DFT results

Task: estimate the CCSD(T)//ωB97X-D3(BJ) result for the gas-phase dissociative electron attachment e⁻ + HfOCl → HfCl⁻ + O (remark: not checked against measurements).
Answer: thermochemical reaction threshold ΔE(0 K) 7.07 eV

Q: What does B2GP-PLYP-D3(BJ)//ωB97X-D3(BJ) give for the gas-phase dissociative electron attachment e⁻ + SeHEt → SeH⁻ + C2H5 (remark: not checked against measurements)?
A: The thermochemical reaction threshold ΔE(0 K) is 0.49 eV.